Computed values

* N4 V1 in P-1: r²SCAN (remark: not the ground state) cell volume per atom 9 Å³/atom